Simulation summary

crystal, system, theory, remark, areal number density of film O to electrode Ni contacts [per nm²], shortest distance from a film oxygen atom to an electrode nickel atom [Å], mean contact distance between the film's oxygen and the electrode's nickel atoms [Å], areal number density of film K to electrode Ni contacts [per nm²], shortest distance from a film potassium atom to an electrode nickel atom [Å], mean contact distance between the film's potassium and the electrode's nickel atoms [Å]
shorted MIM structure with nickel-terminated NiAl(001) plates and a (001)-oriented P4mm KNbO₃ insulator, "16 cation planes thick, ending in NbO2 below and KO above, CsCl-type NiAl strained to fit the film, abrupt single-domain model, polarized toward the top interface, at the interface that the polarization points toward", r2SCAN+rVV10, not checked against measurements, 6.3, 2.00, 2.00, 31.7, 2.51, 3.34